Simulation summary

InGaZnO$_4$ (amorphous), O atom (bonded to 2 In and 2 Ga; 3.21 Å from the defect) at an O vacancy holding two H (charge +2; as one H on metal and a hydroxyl; the missing O was bonded to 2 In, 1 Ga and 1 Zn; nearest metals Ga at 2.0 Å, In at 2.2 Å, Zn at 2.5 Å, In at 2.5 Å and Zn at 3.2 Å) / LAK on r²SCAN geometries (remark: such values missed their lab check; a learned potential made the glass) / quadrupole coupling C_Q of ¹⁷O: 3.63 MHz
Si(100)-(2×1), with one H on each dimer atom, reaction Si-H* + MoCl5 → Si-Cl* + MoHCl4 (ligand's swap with surface hydrogen), 1.18 nm² cell / rev-vdW-DF2//r²SCAN+rVV10 (remark: not checked against measurements) / activation barrier (from the adsorbed state): 0.64 eV / transition-state energy (relative to the separated reactants): -0.08 eV / reverse barrier (from the adsorbed products): 0.45 eV / overall barrier (largest rise from any state to a later one, desorption included): 0.64 eV
hydroxylated monoclinic HfO2(001), with 7.6 bridging OH per nm², reaction O-H* + ZrCp(NMe2)3 → O-Zr(C5H5)(NMe2)2* + HNMe2 (first ligand exchange), 1.06 nm² cell / ωB97M-V//r²SCAN+rVV10 (remark: r2SCAN+rVV10 missed its lab check on barriers; a lower path may exist; crowded by its periodic images; includes a rearrangement after desorption) / overall barrier (largest rise from any state to a later one, desorption included): 0.27 eV
the gas-phase ion-pair formation e⁻ + WO2F2 → WO2F⁺ + F⁻ + e⁻ / CCSD(T)//ωB97X-D3(BJ) (remark: not checked against measurements) / thermochemical threshold energy at 0 K: 12.39 eV
tetragonal MoSi$_2$ (I4/mmm), freestanding 0.91 nm (110) film, 4 atomic layers / PBEsol on rescaled r²SCAN geometries (remark: this method missed its lab check on elements' work functions) / work function: 4.26 eV
bare Cu(111) versus amorphous SiO2 with 4.1 OH per nm², initial uptake of tetraisopropoxohafnium after the inhibitor bis(dimethylamino)dimethylsilane (100 Pa; a full layer wherever it stays), precursor at 10 Pa / transition-state theory on optB88-vdW//r²SCAN+rVV10 (no better than guessing on published processes) (remark: r2SCAN+rVV10 missed its lab check on sticking probabilities; first steps on ideal surfaces, not a film's selectivity; one patch of a glass that a learned potential made; the limits are for a further step that takes 1 s or no time; the slab has a lower form; this approach missed its lab check on selectivity; uptake on Cu(111) may be too high; uptake on SiO2 may be too high) / lower limit of log10 of the uptake rate on Cu(111) over that on SiO2 (250 °C): 3.0 / lower limit of log10 of the uptake rate on Cu(111) over that on SiO2 (350 °C): 2.6 / upper limit of log10 of the uptake rate on Cu(111) over that on SiO2 (250 °C): 4.0 / upper limit of log10 of the uptake rate on Cu(111) over that on SiO2 (350 °C): 4.7
CH3C(CH2)OH adsorbed on Rh(111) / rev-vdW-DF2 / shortest bond from adsorbate C to surface Rh: 2.11 Å / shortest bond from adsorbate O to surface Rh: 2.25 Å / longest C-C bond length within the adsorbate: 1.51 Å / C-O bond length within the adsorbate: 1.46 Å
amorphous Ga2O3, Ga atom (bonded to 4 O; 3.52 Å from the defect) at an O vacancy holding one H (charge +1; as H on metal; the missing O was bonded to 3 Ga; nearest metals Ga at 1.8 Å, Ga at 2.0 Å, Ga at 2.9 Å, Ga at 3.0 Å and Ga at 3.4 Å) / r²SCAN (remark: not checked against measurements; a learned potential made the glass; without the cell's charged background, about 0.2 eV higher per unit of positive charge; with the core hole its sign may differ) / initial-state Ga 1s binding-energy shift (relative to its element's mean in the defect-free film): 0.29 eV / initial-state Ga 1s binding-energy shift (relative to the same atom without the defect): 0.02 eV
substitutional tantalum on an titanium site in a-Ti$_{47}$N$_{33}$O$_{20}$, mean over sites / PBEsol on r²SCAN geometries (remark: not checked against measurements; a learned potential made the glass; sites were chosen for an easy hop of the host's atom) / binding energy to a neighbouring Ti vacancy (positive if they attract): 0.10 eV / barrier to hop into a neighbouring Ti vacancy: 1.31 eV / activation energy of the vacancy hop relative to Ti's own (barrier difference less binding): 0.16 eV
Al$_2$O$_3$(0001) (α phase, clean surface), Cl atom (bonded to Si, and to Al of the surface; one of 2 alike) of intact adsorbed SiH2Cl2, coverage 0.73 per nm² / r²SCAN ΔSCF on r²SCAN+rVV10 geometries (remark: not checked against measurements; at best metastable, as a reacted form is lower) / core-level Cl 2p3/2 binding-energy shift (relative to Cl bonded to Si in gaseous SiH2Cl2): 0.17 eV / initial-state part of the Cl 2p3/2 shift (relative to Cl bonded to Si in gaseous SiH2Cl2): 1.35 eV / final-state (screening) part of the Cl 2p3/2 shift (relative to Cl bonded to Si in gaseous SiH2Cl2): -1.18 eV
hydroxylated monoclinic ZrO2(-111), with 2.3 terminal OH, 2.3 bridging OH and 2.3 H2O per nm², reaction O-H* + Hf(NEtMe)4 → O-Hf(NEtMe)3* + HNEtMe (first ligand exchange), 1.33 nm² cell / r²SCAN+rVV10 / zero-point correction to the reaction energy (from the separated reactants to the separated products): 0.00 eV
quartz (SiO$_2$) (P3$_2$21), F interstitial defect, in its lowest form at each charge / HSE06 (remark: not checked against measurements) / relaxation volume (charge 0): 27.0 Å³
Al3Sc (Pm-3m), free-standing 1.3 nm thick (110) film, 9 atomic layers, both faces Al-terminated / PBEsol on rescaled r²SCAN geometries (remark: not checked against measurements) / excess energy over the bulk crystal (0 K, surplus atoms referred to Al metal): 0.229 eV/atom / excess energy per nominal surface area (0 K, surplus atoms referred to Al metal): 1.41 J/m²
β-Si$_3$N$_4$(0001) with surface group densities of 6.0 nm⁻² for NH$_2$ and 6.0 nm⁻² for NH, etch step (*N)2(*NH)SiF + HF(g) → (*N)2SiF2···*NH2 (HF adding across the Si-N back bond (to *NH); biaxially strained by -2%), 1.44 nm² cell / transition-state theory on HSE06-D3(BJ)//r²SCAN+rVV10 with a CCSD(T) cluster correction (remark: r2SCAN+rVV10 missed its lab check on barriers; a lower path may exist) / log10 of the rate of crossing the barrier in s⁻¹ (from the gas at 1 Torr, per free site, 25 °C): -15.2 / log10 of the rate of crossing the barrier in s⁻¹ (from the gas at 1 Torr, per free site, 250 °C): -7.7 / log10 of the rate of crossing the barrier in s⁻¹ (from the gas at 1 Torr, per free site, 600 °C): -3.7 / log10 of the rate constant of crossing the barrier in s⁻¹ (from the adsorbed state, 25 °C): -12.2 / log10 of the rate constant of crossing the barrier in s⁻¹ (from the adsorbed state, 250 °C): -1.9 / log10 of the rate constant of crossing the barrier in s⁻¹ (from the adsorbed state, 600 °C): 3.4
pseudomorphic Ti on Mo(100), 3 monolayers / r²SCAN+rVV10 (remark: the slab's magnetism may be an artefact) / work function: 3.44 eV / shortest distance from the first layer to substrate Mo: 2.72 Å / magnitude of the top layer's Hirshfeld spin moment per atom: 0.14 μB / top layer's d-band centre relative to the Fermi level: 1.14 eV
AlF$_2$I* on Al/Rh-terminated RhAl(110) / detailed balance with unit sticking on optB88-vdW//rev-vdW-DF2 (remark: the same calculation in rev-vdW-DF2 missed its lab check on binding energies; a pose with a barely broken bond is lower; some starts fell apart, so it may be short-lived) / log10 of the desorption rate constant in s⁻¹ (200 °C): -4.2 / log10 of the desorption rate constant in s⁻¹ (300 °C): -0.4 / log10 of the desorption rate constant in s⁻¹ (400 °C): 2.2
the gas-phase dissociative ionization e⁻ + FeCpMe(CO) → FeCpMe + CO⁺ + 2 e⁻ / PBE0-D3(BJ)//ωB97X-D3(BJ) (remark: not checked against measurements; a structure keeps a stray imaginary mode) / thermochemical threshold energy at 0 K: 14.70 eV
individual Ir atom on the (110) surface of Ta, unreacted with the surface / PBEsol (remark: the same calculation in r2SCAN+rVV10 missed its lab check) / binding energy against the free atom (positive if bound): 8.95 eV
interstitial-site O at the 22° asymmetric boundary joining (10 $\bar{9}$ $\bar{1}$ 7) and (5 $\bar{1}$1 6 7) grain surfaces in Ru (hcp), site ranked 85 of 136 from the most stable by a learned potential, 0.84 solute atoms per nm² / r²SCAN + Landauer transport (remark: this method missed its lab check on pure metals' clean boundaries) / specific resistance added to the clean boundary's: 0.057 fΩ m² / specific resistance: 0.719 fΩ m² / mean electron reflection probability (incident from the (10 -9 -1 7) grain): 52.8 % / mean electron reflection probability (incident from the (5 -11 6 7) grain): 53.9 % / Landauer conductance per area: 0.7415 ×10¹⁵ S/m²
surface decomposition of CCN* to C2* + N* on the Si termination of NiSi$_2$(111) / rev-vdW-DF2 (remark: the surface itself rearranges; a much lower path may exist) / C-N distance in the transition state (breaking bond): 2.06 Å / magnitude of the transition state's imaginary frequency (rigid slab): 370 cm-1 / net Bader charge on the adsorbate in the transition state: -3.32 e / zero-point correction to the forward barrier: -0.06 eV
reaction acac* → CH3C(CH)O* + CH3CO* on Cu(111), acac: acetylacetonate / rev-vdW-DF2 / C-C distance in the transition state (breaking bond): 2.19 Å / magnitude of the transition state's imaginary frequency (rigid slab): 210 cm-1 / net Bader charge on the adsorbate in the transition state: -0.92 e / zero-point correction to the forward barrier: -0.08 eV
the aqueous cleavage of the Sc-O bond of ScF2(H2O)-OSc(OH)2(H2O) (a cluster model of Sc2O3) by OH⁻, 3 further explicit waters, etchant at 1 mol/L, hydrolysis / r²SCAN-D4/SMD//B3LYP-D4 (remark: this method missed its lab check; the metal has fewer neighbors than in many solids, so may react far more easily than its film; the metal may hold too few waters; ωB97M-V's barriers on metals are below measured ones; forms with a further bridge, which can be much lower, were left out) / Gibbs energy barrier at 25 °C (largest rise from the reactants or any minimum reached first): 45.8 kJ/mol / log10 of the Eyring rate per bond in s⁻¹ (25 °C, 1 mol/L of etchant): 4.8
InP, Fe atom occupying an In lattice site, neutral, 5 unpaired electrons, 1e20 defects/cm³ / PBEsol (partly with r²SCAN force constants) + T-matrix and Boltzmann transport (remark: the same calculation in r2SCAN missed its lab check; leaves out scattering by the defect's spin or reorientation) / lattice thermal conductivity at 300 K (with only the defect's mass change): 34.6 W/(m K) / lattice thermal conductivity at 300 K (with only the defect's force-constant change): 34.5 W/(m K)
decomposition of surface-bound MoOBr to surface-bound MoBr and oxygen adatom on Mo(321) / harmonic transition-state theory on optB88-vdW//rev-vdW-DF2 (remark: the same calculation in rev-vdW-DF2 missed its lab check on barriers; the barrier may be far too high, as the path may not begin at the reactant's lowest pose) / log10 of the forward rate constant in s⁻¹ (200 °C): 6.2 / log10 of the forward rate constant in s⁻¹ (300 °C): 7.4 / log10 of the forward rate constant in s⁻¹ (400 °C): 8.2 / log10 of the backward rate constant in s⁻¹ (300 °C, per site at unit coverages): 6.1
elementary step cyclo[CCH(O)CH$_2$CH$_2$CHCHCH$_2$CH$_2$]* + O* -> cyclo[CCH(O)CH$_2$CH$_2$CCHCH$_2$CH$_2$]* + OH* on the Ir(111) surface / optB88-vdW//rev-vdW-DF2 (remark: not checked against measurements) / reaction energy (each species adsorbed separately): -0.29 eV
ZnO, oxygen divacancy ($\mathrm{V_{O}}$–$\mathrm{V_{O}}$), charge +2, atom: Zn with 2 O at 1.95 to 1.96 Å and 3 Zn at 2.63 to 2.74 Å, 1.5 Å from the defect / HSE06 ΔSCF on r²SCAN geometries (remark: such values missed their lab check, which had only other elements) / core-level Zn 2p binding-energy shift (relative to the perfect crystal): 1.90 eV
ZrO$_2$ in the tetragonal P42/nmc structure with Y replacing 6.25% of the cations, charge-balanced by vacancies on 1.56% of the O sites, clamped to the polar phase's (001) plane at 0% biaxial strain, in its own lowest orientation, one quasi-random Zr30Y2O63 cell / r²SCAN+rVV10 / mean Born effective charge of Y: 3.99 e / mean Born effective charge of Zr: 5.39 e / mean Born effective charge of O: -2.69 e
Ruddlesden-Popper Sr2TiO4 with 2 La for Sr and 2 Al for Ti in 4 formula units, lowest arrangement found, stress-free, space group Pmma, the ideal Ruddlesden-Popper cell's axes a ≤ b, single domain at 0 K and fixed strain / r²SCAN+rVV10 with PBEsol's Born charges and ε∞ (remark: this method missed its lab check) / lowest principal static permittivity: 19.9 / middle principal static permittivity: 24.5 / highest principal static permittivity: 27.7
TaSi2 (P6222), Pt migration by the vacancy mechanism, on Ta's site, paired with a vacancy of Ta / PBEsol on r²SCAN geometries (remark: not checked against measurements) / solute-vacancy binding energy (positive if they attract): 0.30 eV
bare CoSi$_2$(111) slab whose topmost trilayer is Si–Co–Si, surface Co atom (bonded to 7 Si, and to Si of the adsorbate; 0.5 Å below the adsorbate-free surface's top heavy atom) beside reacted SiH4 (split into SiH3 (on Co) and H (on Co and Si)), coverage 0.91 per nm² / r²SCAN ΔSCF on r²SCAN+rVV10 geometries (remark: its lab check passed, but had no case like this; its calibration, in a metal, may not carry over; other products may be lower) / core-level Co 2p3/2 binding energy (from the Fermi level, calibrated to one measured line): 778.54 eV
the reaction Co(CH3CH(CH2)NC(CH3)NCH(CH3)CH3)* → Co* + CH3CH(CH2)NC(CH3)NCH(CH3)CH3* on Co/Si-terminated CoSi(100) / harmonic transition-state theory on r²SCAN+rVV10//rev-vdW-DF2 (remark: the same calculation in rev-vdW-DF2 missed its lab check on barriers; the energy of spin polarization is rev-vdW-DF2's; DFT didn't follow the whole path; the slab's lower magnetic state isn't used) / log10 of the forward rate constant in s⁻¹ (200 °C): 0.4 / log10 of the forward rate constant in s⁻¹ (300 °C): 2.5 / log10 of the forward rate constant in s⁻¹ (400 °C): 4.0 / log10 of the backward rate constant in s⁻¹ (300 °C, per site at unit coverages): 7.6
Cu native-oxide surrogate, Cu$_2$O(100) with 5.6 bridging OH per square nanometer, reaction [C6H6N]* + MoCl5 → Cl* + [C6H6N]MoCl4 at a full inhibitor layer of aniline (bound by aniline + OH* → C6H6N* + H2O; 4.2 per nm²), less one molecule per cell,, 1.43 nm² cell, gas at 10 Pa / transition-state theory on r²SCAN+rVV10 (remark: not checked against measurements; a structure isn't fully relaxed; from a constrained structure, not a true saddle; the adsorbed precursor is ionized, so this holds only at about one per cell; with estimated vibrations) / log10 of the net rate per site in s⁻¹, ignoring competing reactions (250 °C): -3.7 / log10 of the net rate per site in s⁻¹, ignoring competing reactions (400 °C): -0.2 / log10 of the net rate per site in s⁻¹, ignoring competing reactions (550 °C): 1.1